[the mean of r2SCAN and BEEF-vdW] O/Cu(111) (30 L O2 at 400 K) (remark: a bulk oxide is more stable; a saddle wasn't confirmed): differential adsorption energy ΔE_diff of the last O adatoms = -1.55 eV, average O adsorption energy = -1.61 eV
[LDA (CP2K, on a learned potential's structure)] Ru grain boundary on (10-12) with its loosely packed Ru atom replaced by S: specific resistance = 0.697 fΩ m²
[r2SCAN (our DFT code, unrelaxed, k points: 2, spin orbit: False)] In for Si in plane 1 (site 1, with 3 Ti, 2 Ge and 1 Si as neighbours) at a contact of amorphous Ti0.62(Si,Ge)0.38 on Si0.5Ge0.5, sample 3: energy change on segregation from the bulk = -0.54 eV, electron SBH shift = 0.027 eV
[r2SCAN meta-GGA] Se for Si in plane 3 (site 3, with 4 Si as neighbours) at a contact of amorphous Ti0.50(Si,Ge)0.50 on Si0.5Ge0.5, wide sample 6: change in volume relative to the undoped structure = 9.52 Å³, remaining energy difference once the dopant is removed = 0.0019 eV, magnitude of the residual volume change ΔV_res after dopant removal = 0.46 Å³
[PET-MAD (a learned potential)] O* on the W(110)-supported Re monolayer with +1% applied strain: adsorption energy of oxygen at a coverage of 1/4 ML = -4.19 eV, oxygen adsorption energy for the coverage step from 1/4 to 1/2 ML = -4.12 eV, E_ads(O) from 1/2 to 1 ML = -3.59 eV, ν⊥(O) at 1/4 ML = 468 cm-1
[LDA (Quantum ESPRESSO, on a learned potential's structure, mesh ang: 32)] a Σ3(111) grain boundary in Ir with S for its roomy atom, in a 3-fold cell: segregation energy per point defect = -0.17 eV
[MP2 (PySCF)] H3C–SiH3 bond insertion by CF(OH): attacker singlet/triplet gap = 230.57 kJ mol⁻¹
[r2SCAN (our DFT code, on a learned potential's structure, mesh ang: 32)] a Σ5(310) grain boundary in Mo with O in hole 1: segregation energy per point defect = -1.74 eV
[r2SCAN (our DFT code)] O* on the Cu(111)-supported Co monolayer with +3% applied strain: adsorption energy of oxygen at a coverage of 1/4 ML = -3.40 eV
[r2SCAN (VASP, relaxed, repeats: 1x2x1)] Si migration along O-Si⁴⁺-O at the Si(110)/SiO2 interface under -0.1% strain (model A, around site 8, Si-O-Si angles 129° and 153°): formation energy E_f relative to the atom in bulk crystalline Si = 3.71 eV
[HSE06 + spin-orbit coupling] Si-site S at the junction of amorphous Ti0.50Si0.50 with Si (sample no. 11, layer 2, site no. 3, local environment: 3 Ti, 3 Si): energy change on segregation from the bulk = -2.38 eV, electron SBH shift = -0.021 eV
[r2SCAN (VASP, unrelaxed, k points: 4)] Si-site P at the junction of amorphous Ti0.50Si0.50 with Si (sample no. 26, layer 2, site no. 2, local environment: 1 Ti, 4 Si): energy change on segregation from the bulk = -0.32 eV, electron SBH shift = -0.140 eV